DFT results

According to harmonic transition-state theory on rev-vdW-DF2, the reaction Ru(Me-amd)2(CO)2* → Ru(CH3NC(CH3)NCH2)(Me-amd)(CO)2* + H* on Ru(10-15) (Me-amd: N,N'-dimethylacetamidinate) (remark: this method missed its lab check on barriers; DFT didn't follow the whole path) has a log10 of the forward rate constant in s⁻¹ at 200 °C of 7.2, a log10 of the forward rate constant in s⁻¹ at 300 °C of 8.3, a log10 of the forward rate constant in s⁻¹ at 400 °C of 9.1, a log10 of the reverse rate coefficient in s⁻¹ per surface site at 300 °C, for unit coverages of the reacting species of 3.5 and a log₁₀ of the surface reaction probability per collision from the gas phase at 300 °C of 0.0.
At the harmonic transition-state theory on rev-vdW-DF2 level, H transfer from adsorbed CpH to the Al/Ni-terminated NiAl(110) surface to form adsorbed Cp (remark: this method missed its lab check on barriers) shows a log10 of the forward rate constant in s⁻¹ at 200 °C of 9.0, a log10 of the forward rate constant in s⁻¹ at 300 °C of 10.0, a log10 of the forward rate constant in s⁻¹ at 400 °C of 10.7, a log10 of the reverse rate coefficient in s⁻¹ per surface site at 300 °C, for unit coverages of the reacting species of 6.3 and a log₁₀ of the surface reaction probability per collision from the gas phase at 300 °C of -2.3.
According to harmonic transition-state theory on r2SCAN+rVV10//rev-vdW-DF2, the NiSi(010) surface step PF2(ad) → PF(ad) + F(ad) (Ni/Si-terminated, cell edges b < a < c) (remark: the same calculation in rev-vdW-DF2 missed its lab check on barriers) has a log10 of the forward rate constant in s⁻¹ at 200 °C of 10.6, a log10 of the forward rate constant in s⁻¹ at 300 °C of 11.0, a log10 of the forward rate constant in s⁻¹ at 400 °C of 11.2 and a log10 of the reverse rate coefficient in s⁻¹ per surface site at 300 °C, for unit coverages of the reacting species of -2.5.
According to harmonic transition-state theory on RPBE//rev-vdW-DF2, CH2CHCHO* dissociation to CH2CHCO* + H* at the (111) surface of rhodium has a log10 of the forward rate constant in s⁻¹ at 200 °C of 11.3, a log10 of the forward rate constant in s⁻¹ at 300 °C of 11.7, a log10 of the forward rate constant in s⁻¹ at 400 °C of 11.9, a log10 of the reverse rate coefficient in s⁻¹ per surface site at 300 °C, for unit coverages of the reacting species of 8.0 and a log₁₀ of the surface reaction probability per collision from the gas phase at 300 °C of -0.8.
At the harmonic transition-state theory on r2SCAN+rVV10//rev-vdW-DF2 level, WO2F* → WO2* + F* on the Si-terminated tetragonal WSi2(112) surface (remark: the same calculation in rev-vdW-DF2 missed its lab check on barriers) shows a log10 of the forward rate constant in s⁻¹ at 200 °C of 5.7, a log10 of the forward rate constant in s⁻¹ at 300 °C of 6.9 and a log10 of the forward rate constant in s⁻¹ at 400 °C of 7.7.
According to harmonic transition-state theory on optB88-vdW//rev-vdW-DF2, the reaction (MeCp)* + O* → cyclo[C(CH2)CHCHCHCH]* + OH* on Ir(211) (remark: the same calculation in rev-vdW-DF2 missed its lab check on barriers) has a lg(kf/s⁻¹) at 200 °C, site-normalised, unit coverages of -1.6, a lg(kf/s⁻¹) at 300 °C, site-normalised, unit coverages of 0.9, a lg(kf/s⁻¹) at 400 °C, site-normalised, unit coverages of 2.7 and a log10 of the reverse rate coefficient in s⁻¹ per surface site at 300 °C, for unit coverages of the reacting species of -0.5.
At the harmonic transition-state theory on r2SCAN+rVV10//rev-vdW-DF2 level, the reaction Al(CH3)2ClF* → Al(CH3)2F* + Cl* on Al/Ir-terminated IrAl(110) (remark: the same calculation in rev-vdW-DF2 missed its lab check on barriers; only an estimate, as no saddle converged) shows a log10 of the forward rate constant in s⁻¹ at 200 °C of 7.9, a log10 of the forward rate constant in s⁻¹ at 300 °C of 8.7, a log10 of the forward rate constant in s⁻¹ at 400 °C of 9.4 and a log10 of the reverse rate coefficient in s⁻¹ per surface site at 300 °C, for unit coverages of the reacting species of 5.1.
According to harmonic transition-state theory on optB88-vdW//rev-vdW-DF2, the reaction SiHF3* → SiF3* + H* on Si-terminated tetragonal MoSi2(112) (remark: the same calculation in rev-vdW-DF2 missed its lab check on barriers) has a log10 of the forward rate constant in s⁻¹ at 200 °C of 4.9, a log10 of the forward rate constant in s⁻¹ at 300 °C of 6.1, a log10 of the forward rate constant in s⁻¹ at 400 °C of 6.9, a log10 of the reverse rate coefficient in s⁻¹ per surface site at 300 °C, for unit coverages of the reacting species of -1.8 and a log₁₀ of the surface reaction probability per collision from the gas phase at 300 °C of -6.7.
At the harmonic transition-state theory on optB88-vdW//rev-vdW-DF2 level, the elementary step Al(N(CH3)2)Br2* → N(CH3)2* + AlBr2* on Al3Ta(110) with Al termination (remark: the same calculation in rev-vdW-DF2 missed its lab check on barriers) shows a log10 of the forward rate constant in s⁻¹ at 200 °C of 1.9, a log10 of the forward rate constant in s⁻¹ at 300 °C of 3.9, a log10 of the forward rate constant in s⁻¹ at 400 °C of 5.3, a log10 of the reverse rate coefficient in s⁻¹ per surface site at 300 °C, for unit coverages of the reacting species of 8.7 and a log₁₀ of the surface reaction probability per collision from the gas phase at 300 °C of 0.0.
At the harmonic transition-state theory on rev-vdW-DF2 level, the reaction Ti(CH3CH(CH3)OH)(CH3CH(CH3)O)3N* → Ti(CH3CH(CH3)O)3N* + CH3CH(CH3)OH* on N/Ti-terminated TiN(100) (remark: this method missed its lab check on barriers) shows a log10 of the forward rate constant in s⁻¹ at 200 °C of 8.2, a log10 of the forward rate constant in s⁻¹ at 300 °C of 9.1, a log10 of the forward rate constant in s⁻¹ at 400 °C of 9.7 and a log10 of the reverse rate coefficient in s⁻¹ per surface site at 300 °C, for unit coverages of the reacting species of 8.4.
At the harmonic transition-state theory on RPBE//rev-vdW-DF2 level, dissociation of adsorbed AlH(CH3)F into adsorbed AlH(CH3) and an adsorbed F atom on Al-terminated γ-TiAl(110) shows a log10 of the forward rate constant in s⁻¹ at 200 °C of 8.6, a log10 of the forward rate constant in s⁻¹ at 300 °C of 9.4, a log10 of the forward rate constant in s⁻¹ at 400 °C of 9.9, a log10 of the reverse rate coefficient in s⁻¹ per surface site at 300 °C, for unit coverages of the reacting species of 12.0 and a log₁₀ of the surface reaction probability per collision from the gas phase at 300 °C of 0.0.
At the harmonic transition-state theory on r2SCAN+rVV10//rev-vdW-DF2 level, the reaction Ti(N(CH3)2)Cl2* → Ti(N(CH3)2)Cl* + Cl* on Si-terminated C54-TiSi2(111) (remark: the same calculation in rev-vdW-DF2 missed its lab check on barriers) shows a log10 of the forward rate constant in s⁻¹ at 200 °C of 7.0, a log10 of the forward rate constant in s⁻¹ at 300 °C of 7.9, a log10 of the forward rate constant in s⁻¹ at 400 °C of 8.5 and a log10 of the reverse rate coefficient in s⁻¹ per surface site at 300 °C, for unit coverages of the reacting species of 10.5.
According to harmonic transition-state theory on rev-vdW-DF2, the surface reaction Mo(CH2CHCH2)4* + O* ⟶ Mo(CH2CHCH2)3(CH2CHCH)* + OH* on the Mo(110) slab (remark: this method missed its lab check on barriers) has a lg(kf/s⁻¹) at 200 °C, site-normalised, unit coverages of -0.8, a lg(kf/s⁻¹) at 300 °C, site-normalised, unit coverages of 1.5, a lg(kf/s⁻¹) at 400 °C, site-normalised, unit coverages of 3.0 and a log10 of the reverse rate coefficient in s⁻¹ per surface site at 300 °C, for unit coverages of the reacting species of -26.8.
At the harmonic transition-state theory on rev-vdW-DF2 level, the step in which adsorbed MoBr4 and adsorbed SiCl3 react to give adsorbed MoBr3 and adsorbed SiBrCl3 on Si-terminated Mo3Si(110) (remark: this method missed its lab check on barriers) shows a lg(kf/s⁻¹) at 200 °C, site-normalised, unit coverages of 3.0, a lg(kf/s⁻¹) at 300 °C, site-normalised, unit coverages of 4.7 and a lg(kf/s⁻¹) at 400 °C, site-normalised, unit coverages of 5.9.
According to harmonic transition-state theory on RPBE//rev-vdW-DF2, CH3N(C)CH2C(ads) → CH3NC(ads) + CH2C(ads) on mixed-terminated (Al/Co) CoAl(110) has a log10 of the forward rate constant in s⁻¹ at 200 °C of 4.9, a log10 of the forward rate constant in s⁻¹ at 300 °C of 6.6, a log10 of the forward rate constant in s⁻¹ at 400 °C of 7.8 and a log10 of the reverse rate coefficient in s⁻¹ per surface site at 300 °C, for unit coverages of the reacting species of 3.5.
At the harmonic transition-state theory on r2SCAN+rVV10//rev-vdW-DF2 level, surface decomposition of C2H6* to C2H5* + H* on the Si termination of NbSi2(10-12) (remark: the same calculation in rev-vdW-DF2 missed its lab check on barriers) shows a log10 of the forward rate constant in s⁻¹ at 200 °C of 0.6, a log10 of the forward rate constant in s⁻¹ at 300 °C of 2.4, a log10 of the forward rate constant in s⁻¹ at 400 °C of 3.6, a log10 of the reverse rate coefficient in s⁻¹ per surface site at 300 °C, for unit coverages of the reacting species of -1.3 and a log₁₀ of the surface reaction probability per collision from the gas phase at 300 °C of -9.7.
According to harmonic transition-state theory on optB88-vdW//rev-vdW-DF2, CNH2* dissociation to CNH* + H* over Si-terminated HfSi(210) (lattice constants b < c < a) (remark: the same calculation in rev-vdW-DF2 missed its lab check on barriers) has a log10 of the forward rate constant in s⁻¹ at 200 °C of 2.8, a log10 of the forward rate constant in s⁻¹ at 300 °C of 4.7, a log10 of the forward rate constant in s⁻¹ at 400 °C of 6.1 and a log10 of the reverse rate coefficient in s⁻¹ per surface site at 300 °C, for unit coverages of the reacting species of 4.8.
According to harmonic transition-state theory on optB88-vdW//rev-vdW-DF2, the reaction CH2CCHC* → CHCCHC* + H* on Co(0001) (remark: the same calculation in rev-vdW-DF2 missed its lab check on barriers) has a log10 of the forward rate constant in s⁻¹ at 200 °C of 8.5, a log10 of the forward rate constant in s⁻¹ at 300 °C of 9.3, a log10 of the forward rate constant in s⁻¹ at 400 °C of 9.9 and a log10 of the reverse rate coefficient in s⁻¹ per surface site at 300 °C, for unit coverages of the reacting species of 5.6.
At the harmonic transition-state theory on RPBE//rev-vdW-DF2 level, the dissociation of adsorbed CH2OH into adsorbed CHOH and adsorbed H on the Ru/Si-terminated (110) surface of CsCl-type RuSi shows a log10 of the forward rate constant in s⁻¹ at 200 °C of 7.8, a log10 of the forward rate constant in s⁻¹ at 300 °C of 8.8, a log10 of the forward rate constant in s⁻¹ at 400 °C of 9.4 and a log10 of the reverse rate coefficient in s⁻¹ per surface site at 300 °C, for unit coverages of the reacting species of 7.3.
According to harmonic transition-state theory on r2SCAN+rVV10//rev-vdW-DF2, the reaction CHNH* → CNH* + H* on N-terminated ε-TaN(10-11) (remark: the same calculation in rev-vdW-DF2 missed its lab check on barriers) has a log10 of the forward rate constant in s⁻¹ at 200 °C of -3.3, a log10 of the forward rate constant in s⁻¹ at 300 °C of -0.3, a log10 of the forward rate constant in s⁻¹ at 400 °C of 1.8 and a log10 of the reverse rate coefficient in s⁻¹ per surface site at 300 °C, for unit coverages of the reacting species of 1.1.
According to harmonic transition-state theory on r2SCAN+rVV10//rev-vdW-DF2, the CH3NCH* → CH2NCH* + H* step on the Si-terminated IrSi(011) slab (axes b < a < c) (remark: the same calculation in rev-vdW-DF2 missed its lab check on barriers) has a log10 of the forward rate constant in s⁻¹ at 200 °C of -1.8, a log10 of the forward rate constant in s⁻¹ at 300 °C of 0.6, a log10 of the forward rate constant in s⁻¹ at 400 °C of 2.3 and a log10 of the reverse rate coefficient in s⁻¹ per surface site at 300 °C, for unit coverages of the reacting species of 5.3.
According to harmonic transition-state theory on optB88-vdW//rev-vdW-DF2, BHOH* dissociation to BOH* + H* at the (110) surface of tungsten (remark: the same calculation in rev-vdW-DF2 missed its lab check on barriers) has a log10 of the forward rate constant in s⁻¹ at 200 °C of 11.8, a log10 of the forward rate constant in s⁻¹ at 300 °C of 12.1, a log10 of the forward rate constant in s⁻¹ at 400 °C of 12.3 and a log10 of the reverse rate coefficient in s⁻¹ per surface site at 300 °C, for unit coverages of the reacting species of 9.6.
At the harmonic transition-state theory on RPBE//rev-vdW-DF2 level, the decomposition of adsorbed Mo((CH3)3CN)(NH3) to adsorbed Mo(NH3) and (CH3)3CN on the (001) surface of β-Mo2N terminated by molybdenum and nitrogen (remark: the program warned about an electronic state; the barrier may be too low, as DFT didn't follow the whole path) shows a log10 of the forward rate constant in s⁻¹ at 200 °C of 6.6, a log10 of the forward rate constant in s⁻¹ at 300 °C of 7.9, a log10 of the forward rate constant in s⁻¹ at 400 °C of 8.8 and a log10 of the reverse rate coefficient in s⁻¹ per surface site at 300 °C, for unit coverages of the reacting species of 8.8.
According to harmonic transition-state theory on RPBE//rev-vdW-DF2, the reaction TiF2* → TiF* + F* on Si/Ti-terminated Ti5Si3(0001) (remark: its magnetic state may differ from rev-vdW-DF2's; the program warned about an electronic state) has a log10 of the forward rate constant in s⁻¹ at 200 °C of 6.3, a log10 of the forward rate constant in s⁻¹ at 300 °C of 7.5, a log10 of the forward rate constant in s⁻¹ at 400 °C of 8.3 and a log10 of the reverse rate coefficient in s⁻¹ per surface site at 300 °C, for unit coverages of the reacting species of 6.0.
At the harmonic transition-state theory on r2SCAN+rVV10//rev-vdW-DF2 level, the reaction Al(Me-amd)(C2H5)* → Al(C2H5)* + Me-amd* on Al-terminated θ-CuAl2(001) (Me-amd: N,N'-dimethylacetamidinate) (remark: the same calculation in rev-vdW-DF2 missed its lab check on barriers; the saddle has no imaginary mode on a rigid slab; DFT didn't follow the whole path) shows a log10 of the forward rate constant in s⁻¹ at 200 °C of 4.2, a log10 of the forward rate constant in s⁻¹ at 300 °C of 5.8, a log10 of the forward rate constant in s⁻¹ at 400 °C of 6.9 and a log10 of the reverse rate coefficient in s⁻¹ per surface site at 300 °C, for unit coverages of the reacting species of 5.4.
According to harmonic transition-state theory on r2SCAN+rVV10//rev-vdW-DF2, H transfer to the surface, SiH3OC(CH3)(CHC(CH3)(O))* → SiH2OC(CH3)(CHC(CH3)(O))* + H*, on Ni(111) (remark: the same calculation in rev-vdW-DF2 missed its lab check on barriers; a lower, chelated state may have been missed; it probably has a faster way to split; no saddle was found on the path; further bonds break past the saddle) has a log10 of the forward rate constant in s⁻¹ at 200 °C of 13.0, a log10 of the forward rate constant in s⁻¹ at 300 °C of 13.1 and a log10 of the forward rate constant in s⁻¹ at 400 °C of 13.1.
According to harmonic transition-state theory on RPBE//rev-vdW-DF2, the reaction Al(CH3CH(CH2)CH3)2(acac)* → Al(CH3CH(CH2)CH3)2* + acac* on Al-terminated RuAl(100) (acac: acetylacetonate) (remark: a lower path, on which other bonds change too, may exist; a much lower path may exist; no saddle, and the path may rise further) has a log10 of the forward rate constant in s⁻¹ at 200 °C of -8.7, a log10 of the forward rate constant in s⁻¹ at 300 °C of -4.6, a log10 of the forward rate constant in s⁻¹ at 400 °C of -1.7, a log10 of the reverse rate coefficient in s⁻¹ per surface site at 300 °C, for unit coverages of the reacting species of 5.6 and a log₁₀ of the surface reaction probability per collision from the gas phase at 300 °C of -19.6.
At the harmonic transition-state theory on optB88-vdW//rev-vdW-DF2 level, the reaction CH3C(CH2)O* → CH3C(CH)O* + H* on Cu(111) (remark: the same calculation in rev-vdW-DF2 missed its lab check on barriers) shows a log10 of the forward rate constant in s⁻¹ at 200 °C of 1.7, a log10 of the forward rate constant in s⁻¹ at 300 °C of 3.7, a log10 of the forward rate constant in s⁻¹ at 400 °C of 5.1 and a log10 of the reverse rate coefficient in s⁻¹ per surface site at 300 °C, for unit coverages of the reacting species of 6.4.
At the harmonic transition-state theory on r2SCAN+rVV10//rev-vdW-DF2 level, dissociation of adsorbed NH2 into adsorbed NH and an adsorbed H atom on Ni-terminated δ-Ni2Si(100) (axes b < a < c) (remark: the same calculation in rev-vdW-DF2 missed its lab check on barriers) shows a log10 of the forward rate constant in s⁻¹ at 200 °C of -2.6, a log10 of the forward rate constant in s⁻¹ at 300 °C of 0.2, a log10 of the forward rate constant in s⁻¹ at 400 °C of 2.1 and a log10 of the reverse rate coefficient in s⁻¹ per surface site at 300 °C, for unit coverages of the reacting species of 4.6.